Computed values

monoclinic LiCdInSe3 (Cm, #8), +2.4% biaxial strain in the (001) plane, other dimensions held
functional: MN15-L
computed minimum vertical band gap: 1.572 eV